DFT results

formula, case, functional, remark, Gibbs energy of the reactant complex relative to the separated reactants (25 °C) [kJ/mol], "Gibbs energy of the first transition state relative to the separated reactants (Si-F forms and H transfer, 25 °C) [kJ/mol]", "Gibbs energy of the intermediate relative to the separated reactants (adduct, 25 °C) [kJ/mol]", "Gibbs energy of the second transition state relative to the separated reactants (Si-C breaks and 2 H transfers, 25 °C) [kJ/mol]", Gibbs energy of the product complex relative to the separated reactants (25 °C) [kJ/mol]
"cleavage of the Si–C bond in Si(OH)2F-CH3, a molecular model of low-k organosilicate glass, by aqueous HF", "3 additional explicit water molecules, 1 M etchant, associative mechanism", PBE0-D3(BJ)/SMD//B3LYP-D4, this method missed its lab check, 14.5, 51.2, 43.1, 148.7, -83.2